Formula, Space group, Case, Theory, Remark, Result, experimental value
Mg-Zn-In compound MgZnIn, #187, "(112̄0)-oriented surface, thickness t = 9.3 Å", GGA-PBEsol, -, vacuum work function 4.14 eV, -
francium sodium iron chloride (Fr₂NaFeCl₆), #225, "(110)-oriented surface, thickness t = 11.0 Å", HSE, -, net magnetic moment μ 0.50 μB/atom, -
Co-Pt compound CoPt₅, #38, "point defect Oᵢ (q = 0), 36-atom supercell", r²SCAN, -, density of states within about 0.4 eV of the Fermi energy 0.984 states/eV per atom; spin polarisation in the vicinity of the Fermi level -17.70 %; highest spin magnetic moment among all atomic sites 2.330 Bohr magnetons, -
cobalt silicide (Co₃Si), #194, "point defect Cr_{Co}, 1 in every 18 substituted", r²SCAN, "doubtful: the cells may be in different spin or electronic states, so their differences needn't come from the stated change", density of states within about 0.4 eV of the Fermi energy 0.909 states/eV per atom, -
beta-Nb2C, P-31m, -, r2SCAN+SOC, doubtful: it includes the strain energy of another functional's geometry, formation energy per atom -0.61 eV atom⁻¹, Nb2C (phase not stated): formation enthalpy -45.4 kcal/mol (298 K)
Tl₆SBr₄, #128, "point defect V_{S} (q = 0), 44-atom supercell", HSE, -, calculated max. energy gap near EF 1.156 eV; calculated HOMO-LUMO gap 1.136 eV, -
tin silicide (Sn₇Si₅), #6, -, r²SCAN, -, lattice constant a 7.481 Å; lattice constant b 4.317 Å; unit-cell edge length c 10.52 Å, -
scandium thallium indium bromide (ScTl₂InBr₆), #146, -, HSE, -, calculated max. energy gap near EF 3.273 eV; calculated HOMO-LUMO gap 3.273 eV, -
barium lanthanum ruthenium antimonide (Ba₂LaRu₆Sb₆), #69, -, r²SCAN, -, formation energy per atom -0.54 eV atom⁻¹, -
KScRu2O6, Imm2, "(100) surface, 5.6 Å film", HSEsol, doubtful: this k-mesh is coarse for a metal, ionization energy 4.71 eV, -
zirconium indium telluride (ZrInTe), #139, -, MACE-MPA-0 (machine-learned potential), -, bulk elastic modulus 80 GPa, -
In₆AsSb₅, #99, "point defect Sn_{In} (next to 2 In and 8 Sb), 1 in every 12 substituted", r²SCAN, doubtful: the result may have an error that comes from the set-up or the analysis, average bond length at the dopant site (10 nearest neighbors) 3.384 Å, -
Cd2SPo, I-42d, -, WC, -, polycrystalline shear modulus in the Voigt-Reuss-Hill approximation 12.55 GPa; modulus of elasticity (Hill average) 34.64 GPa; stiffness matrix element C11 58.83 GPa; stiffness matrix element C12 42.69 GPa; stiffness matrix element C13 43.23 GPa; stiffness matrix element C33 56.41 GPa, -
lithium calcium antimonide (LiCaSb), #62, "(001)-oriented surface, thickness t = 16.4 Å", r²SCAN, -, conduction band minimum below the vacuum level 1.64 eV, -
Mg3Ir2PtIn3, P-62m, "neutral N interstitial, 27-atom cell, from the pure elements", r2SCAN+SOC, doubtful: it includes the strain energy of another functional's geometry, ΔEf 1.09 eV, -
Ca₃Hf₂TiIr₃Ga₃, #44, -, HSE, -, bulk elastic modulus 133 GPa, -
Al₄Se₃STe₂, #8, -, GGA-PBEsol, -, isotropic aggregate VS 2.129 km/s; Debye temperature from elastic wave velocities 233.3 K, -
lead telluride, -, "(112̄0)-oriented film, approximately 11 Å thick, with Hg on the outermost Pb sites", HSE, -, calculated lowest direct bandgap 1.138 eV, -
MgIn4Ga4, I4/mmm, "(001) surface, 7.1 Å film", r²SCAN, doubtful: it includes the strain energy of another functional's geometry, surface energy per unit area 0.33 J m⁻², -
magnesium iron phosphide (MgFe₆P₄), #187, "point defect O_{P} (6-fold site), 1 in every 12 substituted", vdW-DF-C09, doubtful: it includes the strain energy of another functional's geometry, substitutional energy 1.30 eV, -
chromium zirconium tantalum carbide (CrZrTaC₃), #44, "(010)-oriented surface, thickness t = 6.7 Å", WC, -, vacuum work function 3.83 eV, -
RuPd₂Ni₃GeSi₂, #38, -, OFR2, -, volume per atom 12.5 Å³/atom, -
Ru-Co-Ni-Al compound Ru₂CoNi₂Al₅, #99, "(110)-oriented surface, thickness t = 8.3 Å", LDA, -, density of states within about 0.2 eV of the Fermi energy 0.570 states/eV per atom, -
Ca3SbBr3, Pm-3m, "neutral Sb vacancy, 28-atom cell, from the pure elements", r²SCAN, -, ΔEf 4.51 eV, -
Nb-Ni compound NbNi₄, #74, -, LDA, -, density of states within about 0.2 eV of the Fermi energy 0.523 states/eV per atom, -
Nb₂Pd₂SiGe, #31, -, r²SCAN, -, mean nearest-neighbour (NN) distance of germanium for a coordination number of 9 2.637 Å, -
Ba-Sr-Au compound Ba₂SrAu₆, #191, -, GGA-PBEsol, without LO-TO splitting, highest phonon wavenumber at q = 0 (without LO–TO splitting) 134 cm^-1, -
zirconium nickel silicide (ZrNiSi), #129, "(001)-oriented surface, thickness t = 12.7 Å", r²SCAN, -, mean NN distance 2.488 Å; slab thickness between the outermost nuclei 10.23 Å; shortest interatomic distance 2.370 Å, -
Ba-Cu-Zn compound BaCuZn₂, #160, "(112̄0)-oriented surface, thickness t = 8.6 Å", GGA-PBEsol, -, density of states within about 0.2 eV of the Fermi energy 0.709 states/eV per atom, -
dicalcium silicate, #15, "(010)-oriented surface, thickness t = 11.0 Å", HSE, -, ionization energy 7.40 eV, -
Ti-Ta-W compound TiTaW, #156, -, HSE, doubtful: it includes the strain energy of another functional's geometry, formation energy per atom -0.02 eV atom⁻¹, -
Ti6Co7Al16, Fm-3m, "Zn substituting for Co (site 1 of 2), 1 in 7", HSE, -, substitutional energy 0.80 eV, -